{"compound": "Al2C3N6", "space_group": "R-3c, no. 167", "method": "GGA-PBEsol", "compression modulus [GPa]": 106}
{"compound": "AlInNb2O8", "space_group": "P2, no. 3", "method": "GGA-PBEsol", "compression modulus [GPa]": 196}
{"compound": "GaAl4Sb5", "space_group": "Cm", "method": "GGA-PBEsol", "compression modulus [GPa]": 53}
{"compound": "Ac4BrClN2O2", "space_group": "Cm, no. 8", "method": "MACE-MPA-0 (machine-learned potential)", "compression modulus [GPa]": 55}
{"compound": "AsSbSr4", "space_group": "P4/mmm, no. 123", "method": "HSE12", "compression modulus [GPa]": 32}
{"compound": "HfP2ScV2", "space_group": "I4mm, no. 107", "method": "HSE", "compression modulus [GPa]": 176}
{"compound": "TiNi4Pt", "space_group": "F-43m", "method": "SevenNet-l3i5 (machine-learned potential)", "compression modulus [GPa]": 228}
{"compound": "Al3N7Sc4", "space_group": "R-3m, no. 166", "method": "GGA-PBEsol", "compression modulus [GPa]": 228}